Computed values

formula  symmetry  system  method  remark  result  measured
rhombohedral ordered In0.25Al0.75P0.5Sb0.5  R3m  -  GGA-PBEsol  -  volume 25.8 Å3/atom  -
tetragonal Ag5SnSb  P4/mmm  -  vdW-DF3-opt1  -  volume 20.3 Å3/atom  -
tetragonal Ti3W2Al  P4/mmm  -  PET-OMat-S (machine-learned potential)  -  compression modulus 149 GPa  -
tetragonal CrCo8  I4/mmm  -  PBEsol+DMFT  -  calculated E_gap 0.00 eV  -
rhombohedral NaGeAs  R3m  -  N12  doubtful  static k value 16.4  -
trigonal CuAu  P-3m1  -  DFT-LDA  -  mean density of states in a window of roughly ±0.2 eV centred on E_F 0.304 states/eV per atom; ⟨v_F⟩ 10.95 10⁵ m/s  -
epsilon-Mn4N  -  under an applied pressure of 3 GPa  HSE  -  net spin moment 3.07 μB/atom  Mn4N (Pm-3m) at ambient pressure: saturation moment per atom = 0.2 μB
LaMnFeSn2  I-4m2  -  LAK  not the ground state; doubtful: it includes the strain energy of another functional's geometry  ΔH_f -0.23 eV atom⁻¹  -